BiSbSe3 [R3m] was studied in r2SCAN+rVV10, where its E_f equals -0.35 eV per atom.
Within DFT (r2SCAN), Mn4Co4Ni [P-3m1] is found to have a D_calc of 7.70 g/cm3, a decomposition energy (negative if stable) of 226 meV per atom, a cohesive energy of 4.04 eV per atom and a Fermi-level density of states of 0.59 per eV per atom.
Within DFT (r2SCAN), CoFe3O6 [R3] is found to have a B0 of 216 GPa.
La2W2O9 [P-1] was studied in r2SCAN+rVV10, where its E_f equals -3.08 eV per atom. As measured, it has a formation enthalpy of -3707 kJ/mol.
CsCl-type TiCo was studied in DFT (r2SCAN), where its calculated bandgap energy equals 0.00 eV. Experiment gives it a band gap of 0 eV (a metal, no gap).
Within DFT (r2SCAN), MgAlNbWN4 [Pmma] is found to have a D_calc of 8.35 g/cm3, a decomposition energy (negative if stable) of 37 meV per atom and a cohesive energy of 6.10 eV per atom.
Within r2SCAN+rVV10, Ti3NbP5 [P21/m] is found to have an average volume per atom of 15.7 Å^3/atom.
zinc cyanamide [R3m] was studied in r2SCAN+rVV10, where its E_f equals -0.11 eV per atom.